harmonic transition-state theory on RPBE//rev-vdW-DF2 gives SiH3OC(CH3)(CHC(CH3)(O))* → acac* + SiH3* on Co/Si-terminated CoSi2(110) (acac: acetylacetonate) (remark: it probably has a faster way to split) a log10 of the reverse rate constant in s⁻¹ at 300 °C, per site at unit coverages of -2.8 and a log10 of the reactive sticking coefficient at 300 °C of -15.1.